Computed values

## am-SiO2 with a surface OH concentration of 4.1 per nm², C atom (in a molecule with no bond to the surface; bonded to 2 H, N and C; one of 4 alike) of intact adsorbed Zr(NEtMe)4, θ = 0.69 nm⁻²
PBEsol ΔSCF on r2SCAN+rVV10 geometries results
remark: its lab check passed, but had no case like this; one small patch, and a learned potential made the glass; the surface is metastable, as it has a lower form; at best metastable, as a reacted form is lower
binding energy Eb of the carbon 1s level with respect to the vacuum level of the surface without adsorbates (calibrated to one measured line): 290.87 eV

## bare Ru(0001) slab, C atom (bonded to 3 H and C, and to Ru of the surface) of intact adsorbed acetylacetone (enol), θ = 0.99 nm⁻²
RPBE ΔSCF on r2SCAN+rVV10 geometries results
remark: its lab check passed, but had no case like this
C 1s BE (vs. EF, one-point calibration to experiment): 284.98 eV

## fluorinated monoclinic HfO2(-111) surface (18.3 F/nm²), C atom (bonded to 2 C and N) of intact adsorbed aniline, θ = 0.76 nm⁻²
PBEsol ΔSCF on r2SCAN+rVV10 geometries results
remark: its lab check passed, but had no case like this; the surface is metastable, as it has a lower form; a bond of the surface opens
binding energy Eb of the carbon 1s level with respect to the vacuum level of the surface without adsorbates (calibrated to one measured line): 292.12 eV

## bare CoSi2(111), ending in a Si-Co-Si trilayer, C atom (bonded to H and 2 C, and to Co of the surface; one of 2 alike) of intact adsorbed CpH, coverage 0.91 per nm²
RPBE ΔSCF on r2SCAN+rVV10 geometries results
remark: its lab check passed, but had no case like this
C 1s BE (vs. EF, one-point calibration to experiment): 284.02 eV

## bare Mo(110) slab, C atom (in C8H10O2Ru; bonded to 3 H and C; one of 2 alike) of the adsorbed product of the step Ru(dmbd)(CO)3 → Ru(dmbd)(CO)2* + CO* (dmbd = 2,3-dimethylbutadiene), θ = 0.89 nm⁻²
RPBE ΔSCF on r2SCAN+rVV10 geometries results
remark: its lab check passed, but had no case like this; the product may have lower forms; a charge-transfer final state, so the main line may lie higher
C 1s BE (vs. EF, one-point calibration to experiment): 284.89 eV